DFT results

r2SCAN on HSE06 geometries run on wurtzite AlN (space group P63mc), Y on Al's site next to a vacancy of Al, charge -2, spin 1/2, about Cs symmetry, nucleus: Al with 5 N at 1.86 to 2.23 Å, 1.86 Å from the atom with the most spin finished: e²qQ/h of ²⁷Al = 8.77 MHz, local spin population from Voronoi analysis = -0.011 electrons
DD-PBE0 on HSE06 geometries run on α-aluminium oxide, vacancy–calcium defect pair (Va(O)–Ca(Al)), charge 0, spin 1/2, about C1 symmetry, nucleus: Al with 5 O at 1.83 to 1.96 Å, with the most spin (remark: the sign means little, as η is near 1) finished: e²qQ/h of ²⁷Al = 2.96 MHz